Calculated properties

crystal & space group & method & remark & energy relative to the composition-weighted average of SnGeS$_{2}$Se$_{2}$ and SiGeS$_{2}$Se$_{2}$ in their P21/m forms [meV per atom] \\
\hline
SnSiGe2S4Se4 & Pm & LDA & doubtful: it includes the strain energy of another functional's geometry & 17.04 \\